Computed values

- KScSe₂ (R3m): mBEEF (remark: doubtful: it includes the strain energy of another functional's geometry) energy of formation -1.78 eV per atom
- CeAgGe (P6₃mc): MACE-MPA-0 (machine-learned potential) energy of formation -0.51 eV per atom
- Ru₅Pt₃Al₈ (Pm3̄m): PET-OMat-S (machine-learned potential) energy of formation -0.87 eV per atom
- Ta2V2Cr7WMo4 (I-42m): r²SCAN (remark: doubtful: the reference from which the result counts may be unsound) energy of formation 0.16 eV per atom
- As₂OSe₂ (C2/m): PBEsol+D3(BJ) (remark: doubtful: it includes the strain energy of another functional's geometry) energy of formation -0.37 eV per atom
- MgRh₂ (Fd3̄m): HSE energy of formation -0.32 eV per atom
- TaNb₂WS₂O₆ (Cm): r2SCAN+D3(BJ) energy of formation -2.06 eV per atom
- Cu₃AgIn₄Te₈ (R3m): r²SCAN energy of formation -0.32 eV per atom
- Pt4Bi3SbAs4 (R3): r²SCAN energy of formation -0.42 eV per atom
- BaIrPtS₅O (P1): DFT-LDA (remark: doubtful: it includes the strain energy of another functional's geometry) energy of formation -0.92 eV per atom
- HfMoO₅ (Pm): DFT-LDA energy of formation -2.88 eV per atom
- Cs₂NbSeCl₅ (I4mm): MS2 (remark: doubtful: it includes the strain energy of another functional's geometry) energy of formation -1.63 eV per atom
- ZnCd3Hg2S4Se2 (P1): PET-OMat-S (machine-learned potential) energy of formation -0.49 eV per atom
- Ta₂Mo₃ (P4/mmm): DFT-LDA (remark: doubtful: it includes the strain energy of another functional's geometry) energy of formation -0.16 eV per atom
- HfTi₃Ga₂Si₄ (Cm): GGA-PBEsol energy of formation -0.59 eV per atom
- BaCaBiBr (R3̄m): optB88-vdW (remark: doubtful: it includes the strain energy of another functional's geometry) energy of formation -1.60 eV per atom